With transition-state theory on ωB97M-V//r2SCAN+rVV10, we obtain for H2O adsorbed on a full inhibitor layer of ethanol (bound by EtOH + OH* → C2H5O* + H2O; 3.4 per nm²) on amorphous SiO2 with 4.1 OH per nm² (1.45 nm² cell, gas at 10 Pa) (remark: r2SCAN+rVV10 missed its lab check on layers' densities and losses; one patch of a glass that a learned potential made; the slab has a lower form) a log10 of the equilibrium fractional coverage of the molecular (non-dissociated) precursor state at 250 °C, ignoring its reactions of -7.5.